DFT results

LiNd3CuTa(Te2O6)(SO4)4(TeO3)2 [P1]
functional: r²SCAN+U
E_form: -2.05 eV atom⁻¹

KPaO3 [Pm-3m]
functional: r²SCAN+rVV10
net spin moment: 0.00 μB/atom

NaZn2Ta2F15 [P2/c]
functional: HSE
calculated band gap with SOC: 6.57 eV

Li3La8CuNb4O24 [P-1], (111) surface
functional: r²SCAN
remark: may be polar
surface formation energy: 0.89 J/m2